## hydroxylated (101) face of α-cristobalite SiO2 with 4.9 OH nm⁻² present as single silanols, band of the O-H stretch of hydrogen-bonded OH bonded to Si (the lower in wavenumber of 2 such; one mode per cell) at the reacting site after the step Hf-O-H* + InMe3 → Hf-O-InMe2* + CH4 (earlier: HfCl4 binds at O-H and loses Cl as HCl, then H2O replaces the grafted group's Cl with OH, releasing HCl (three times)), computational cell 1.6 nm² in area
GGA-PBEsol results
remark: not checked against measurements; noisy force constants; the product may have lower forms; rough, from few k-points
infrared intensity (per cell, summed over both in-plane directions): 2500 km/mol

## β-Si3N4(0001) with 6.0 OH and 6.0 NH per nm², band of the antisymmetric deformation of CH3 bonded to Si (6 modes per cell) at the reacting site after the step O-H* + SiMe3(NMe2) → O-SiMe3* + HNMe2, 1.5 nm² cell
rev-vdW-DF2 results
remark: not checked against measurements; the product may have lower forms
infrared intensity (per cell, field normal to the surface): 12 km/mol

## amorphous InGaZnO4 with 6.9 OH per nm², band of the O-H stretch of weakly hydrogen-bonded OH bonded to two Zn (one mode per cell) at the reacting site before the step O-SiH3* + H2O → O-SiH2(OH)* + H2 (earlier: SiH3(NiPr2) binds at O-H and loses NiPr2 as HNiPr2), 1.2 nm² cell
GGA-PBEsol results
remark: not checked against measurements; one small patch, and a learned potential made the glass
infrared intensity (per cell, field normal to the surface): 18 km/mol

## otherwise clean Si(001)-2×1, with its top layer of Ge, band of the symmetric Ge-Si stretch of SiH2 bonded to two Ge (one mode per cell) at the reacting site before the step SiH2* → SiH* + H* (bridging neighbouring atoms of two dimers in one row (Ge and Ge)), computational cell 2.4 nm² in area
rev-vdW-DF2 results
remark: not checked against measurements; less sure, as it couples to atoms that were held
infrared intensity (per cell, field normal to the surface): 0.1 km/mol